Calculated properties

Formula & Symmetry & Case & Theory & Remark & Wavenumber of the lowest-lying optical phonon at the Brillouin zone centre (negative if imaginary) [cm-1] \\
\hline
LuCuHgAs₂ & P3m1 & - & PET-MAD-S 1.6 (machine-learned potential) & - & 34.80 \\
CaNi₂Al & P4/mmm & - & SevenNet-l3i5 (machine-learned potential) & - & 136.2 \\
C₄Cl₃CoO₄Ge & R3 & under 2 GPa pressure & rVV10 & - & 76.01 \\
Cd₂SnPbP₃Bi & P1 & - & MACE-MPA-0 (machine-learned potential) & - & 30.99 \\
4H-germanium & P6₃/mmc & +4.5% [0001]/[112̄0] shear strain & MACE-MPA-0 (machine-learned potential) & - & 56.19 \\
VSn₂Se₆ & P3̄1m & - & rVV10 & not the ground state; doubtful & -99.59 \\
ZnSi₂O₅ & C2/c & - & MACE-MPA-0 (machine-learned potential) & - & 54.49 \\
Mg₅SnSTeSe₄ & Cm & - & MACE-MPA-0 (machine-learned potential) & - & -36.22 \\